Compound; Space group; Theory; Remark; Energy of formation [eV/atom]
Y3NiIn5; No. 189; PET-OMat-S (machine-learned potential); -; -0.50
MnFe3Co; No. 44; DFT (PBEsol); doubtful; 0.02
Ga7P2As3Sb2; R3m; SevenNet-0 (machine-learned potential); -; -0.28
MgPt4Ni4; No. 139; vdW-DF2; -; -0.24